Calculations on tetragonal ZnBeSe2 (space group I-42d) (ion: Zn, by: vacancy, directions: 1) with a search for hops corrected in HSE06 (with a learned potential, which alone relaxed some or all structures) yield a HSE06 migration energy for vacancy-mediated Zn diffusion along the most favorable pathway of 0.94 eV.